At the HSE level, YScGa6Al4N12 (space group C2) (remark: doubtful: it includes the strain energy of another functional's geometry) shows a mixing energy relative to YGa3Al2N6 and ScGa3Al2N6 in the C222 structure of 2.188 meV atom⁻¹.